r2SCAN-D4/SMD//B3LYP-D4 predicts that the aqueous cleavage of the Si-O bond of Si(OH)-O at a corner of the cube Si8O12, whose other corners bear H (a cluster model of SiO2) by water (helped by H3PO4) (3 further explicit waters, etchant at 1 mol/L, associative path) (remark: this method missed its lab check) has a G(reactant complex) − G(separated reactants) at 25 °C of 6.5 kJ/mol, a ΔG(INT) vs. separated reactants (adduct, 25 °C) of 79.6 kJ/mol, a ΔG‡ of the second TS (Si–O scission with H transfer, 25 °C) measured from the separated reactants of 84.7 kJ/mol and a ΔG_PC relative to isolated reactants (T = 25 °C) of 17.2 kJ/mol.